Calculated properties

(001)-oriented anatase TiO<sub>2</sub> after surface hydroxylation (4.7 × 10¹⁴ terminal OH groups/cm²), Ga atom (in C2H6Ga; bonded to 2 C, and to 2 O of the surface) of the adsorbed product of the step O-H* + GaMe3 → O-GaMe2* + CH4, surface coverage 0.78 nm⁻² / r2SCAN ΔSCF on r2SCAN+rVV10 geometries (remark: its lab check passed, but had no case like this; the real surface's full reconstruction is left out; its calibration, in a metal, may not carry over; the product may have lower forms) / Ga 2p3/2 binding energy (referenced to the vacuum level of the adsorbate-free surface, calibrated to one measured line): 1122.25 eV
the gas-phase abstraction ScBr3 + GeH3 → ScBr2 + GeH3Br / ωB97M-V//ωB97X-D3(BJ) (remark: this method missed its lab check on transition metals' reaction enthalpies) / reaction enthalpy ΔH<sub>r</sub> (298 K): 61.0 kJ mol⁻¹ / ΔG<sub>rxn</sub> (100 °C, 1 bar): 62.2 kJ mol⁻¹ / ΔG<sub>rxn</sub> (200 °C, 1 bar): 62.3 kJ mol⁻¹ / ΔG<sub>rxn</sub> (300 °C, 1 bar): 62.3 kJ mol⁻¹ / ΔG<sub>rxn</sub> (400 °C, 1 bar): 62.3 kJ mol⁻¹
a Si vacancy near the interface of pseudomorphic Si0.5Ge0.5 on Si(001), 2.1 Å into the Si0.5Ge0.5 from interface 1, at a site bonded to 1 Ge + 3 Si / HSE06 (remark: one site in one model; this method missed its lab check) / vertical transition level relative to the valence band maximum of Si<sub>0.5</sub>Ge<sub>0.5</sub>, q = 0 → -1: 0.51 eV / Franck-Condon shift in the final state of the 0 → -1 charge transition: 0.16 eV / vertical transition level relative to the valence band maximum of Si<sub>0.5</sub>Ge<sub>0.5</sub>, q = -1 → 0: 0.20 eV / Franck-Condon shift in the final state of the -1 → 0 charge transition: 0.15 eV / 1D configuration coordinate offset ΔQ, charge states 0/-1: 2.9 amu^½ Å
CO adsorption on the bare tetragonal-phase SrTiO<sub>3</sub>(001) slab, TiO<sub>2</sub> termination, coverage 0.83 × 10¹⁴ cm⁻², molecular state / r2SCAN+rVV10 (remark: the gap nearly closes, so it's sensitive to the cell and method; the real surface's reconstruction is left out; a bond of the surface opens) / substrate deformation energy E<sub>def</sub>,sub: 6.68 eV / adsorbate distortion energy: 1.00 eV / interaction energy of the deformed adsorbate and surface: -8.67 eV / non-local van der Waals contribution to the adsorption energy: -0.10 eV / zero-point energy change upon adsorption (ΔZPE): 0.16 eV / top harmonic vibrational wavenumber of the adsorbate: 1639 1/cm